Computed values

Crystal & Symmetry & Method & Net magnetic moment [μB per atom] \\
\hline
cubic Ac2MgO6Si & Fm-3m & r2SCAN & 0.0 \\